According to PBEsol, tetragonal AlPb in P4/mmm, #123 (remark: doubtful: the cell and its end members may not have kept one structure) has a ΔE_mix vs. Fm-3m Pb and Fm-3m Al of 265.9 meV per atom.